DFT results

At the r2SCAN meta-GGA level, tetragonal Cu2SrO2(103) (I4_1/amd) shows a surface energy γ of 0.9 J/m^2.
According to r2SCAN meta-GGA, chalcopyrite ZnGeSb2(116) has a surface energy γ of 0.6 J/m^2.
According to PBEsol+DMFT at 600 K with a fixed double counting, paramagnetic, V2SiC (P63/mmc) (double counting: fixed, bands: pbesol, kelvin: 600) has a DMFT gap in the paramagnetic phase of 0.0 eV, an effective mass enhancement from dynamical mean-field theory of 1.19, a DMFT Sommerfeld coefficient per mole of formula units of 6.5 mJ/(mol K²), a DMFT long-time local moment along one axis in the paramagnetic state, maximum over sites of 0.10 Bohr magnetons and a maximum root-mean-square z component of the instantaneous local moment in DMFT of 1.77 Bohr magnetons.
According to r2SCAN+rVV10, orthorhombic Bi2Ca3O (Pbam) has a G-modulus of 18 GPa and an E-modulus of 48 GPa.